Computed values

## monoclinic ZrO2(010) between TiN(001) electrodes with 5.5 more O per nm², O atom (bonded to 1 H at 0.97 Å, 1 Ti at 2.06 Å and 1 Zr at 2.12 Å; bonded to the added H; 1.9 Å into the monoclinic ZrO2(010) from the electrode's outer plane) at interstitial H (2.0 Å into the monoclinic ZrO2(010) from the electrode's outer plane) in a stack
PBEsol ΔSCF on r2SCAN geometries results
remark: atoms' shifts narrowly missed their lab check; one small model of the interface
O 1s core-level shift relative to the same atom in the defect-free structure: 1.74 eV
initial-state part of the defect-induced O 1s BE shift (same atom, with vs. without the defect): 0.67 eV
O 1s ΔBE, final-state part (with defect minus without, same atom): 1.07 eV

## tetragonal tungsten silicide WSi2 (I4/mmm), Sn substitutional on W
PBEsol on r2SCAN geometries results
remark: not checked against measurements; may not be converged with the cell's size
solution energy of Sn relative to bulk Sn and bulk W: 5.98 eV

## MeOH adsorbed on amorphous SiO2 with 2.1 OSiMe3 and 2.1 OH per nm², intact molecule, surface coverage 0.69 nm^-2
r2SCAN+rVV10 results
remark: not checked against measurements; distant slab atoms move, so it may depend on the cell's size; one small patch, and a learned potential made the glass; the surface is metastable, as it has a lower form
adsorbate binding energy Eb (more negative = stronger binding): -0.75 eV

## Zr4Al3 (P6/mmm), Zr vacancy, the 2e Zr site
LAK + defect scattering theory results
remark: not checked against measurements
Δρ0,avg/c in the dilute limit: 41.7 μΩ cm per at.%

## H-covered Al(110) at a coverage of 2.2 H atoms/nm², starting from the clean surface, reaction H(g) → H(surface), in-plane supercell area: 0.90 nm2
r2SCAN+rVV10 results
remark: this method missed its lab check
average ΔE of reaction over the coverage range from zero to the present coverage: -2.32 eV

## nitrogen vacancy near the Al2O3/GaN(0001) interface, 0.9 Å deep in GaN from interface 2, the N-polar (000-1) face of GaN in contact with Al2O3, coordinated by 1 Al and 3 Ga
DFT-HSE06 results
remark: one site in one model; a metastable level; not converged with the cell's size; this method missed its lab check; includes rebonding
ET,vert(+3→+2) − EV(GaN): 1.89 eV
Franck-Condon shift in the final state of the +3 → +2 charge transition: 1.06 eV
ET,vert(+2→+3) − EV(GaN): -0.19 eV
Franck-Condon shift in the final state of the +2 → +3 charge transition: 1.02 eV
1D configuration coordinate offset ΔQ, charge states +3/+2: 4.7 amu^½ Å

## Si(100)-(2×1), with one F on each dimer atom, etch step (*Si)2(*SiF)SiF + HF(g) → (*Si)2SiF2 + *SiHF (HF breaking the Si-Si dimer bond; doped with As; As in place of a subsurface Si, two bonds from the site), 1.18 nm² cell
HSE06-D3(BJ)//r2SCAN+rVV10 results
remark: not checked against measurements; a state is metallic, and so sensitive to the k-mesh; for very heavy doping, and the dopant's effect is uncertain by about 0.1 eV; its electronic state is in doubt
energy of the product state with respect to the non-interacting reactants: -1.28 eV

## 4H-CSi, Er substitutional on Si, 4H, Si(k) site, q = -1
DFT-PBEsol results
remark: from a small supercell, whose images affect the defect strongly
radial distance R of the 3 nearest C atoms from Er: 2.17 Å
spring constant along the Er–C axis for each of the 3 nearest C atoms: 13.4 eV/Å²
separation between erbium and its 4th closest neighboring carbon atom: 2.21 Å
Er–C stretching force constant for the 4th nearest C atom: 11.4 eV/Å²